Computed values

At the transition-state theory on r2SCAN+rVV10 (no better than guessing on published processes) level, the initial uptake of tetrakis(dimethylamido)hafnium after the inhibitor (dimethylamino)trimethylsilane (100 Pa; a full layer wherever it stays) on bare W(110) versus hydroxylated wurtzite ZnO(0001), with 5.6 bridging OH per nm² (P_prec = 10 Pa) (remark: this method missed its lab check on sticking probabilities; first steps on ideal surfaces, not a film's selectivity; this approach missed its lab check on selectivity; uptake on W(110) may be too high) shows a log10 of the uptake selectivity for W(110) over ZnO (ratio of rates) at 350 °C of -11.3.